DFT results

AgGaSe2O8 in No. 12, uniaxial strain ε = +1.2% along [001]; HSE12s; computed electronic band gap: 3.74 eV
BaSrGeAs2 in P21; r2SCAN0; computed electronic band gap: 1.64 eV